Simulation summary

[r2SCAN] SrY12Ni6 (Im-3): Y 4d contribution to N(EF) in states per eV per Y atom = 0.53, Sr 4d contribution to N(EF) in states per eV per Sr atom = 0.44, Ni 3d contribution to N(EF) in states per eV per Ni atom = 0.17
[r²SCAN + SOC] C14H16N6O2 (#9): r2SCAN gap with SOC = 2.72 eV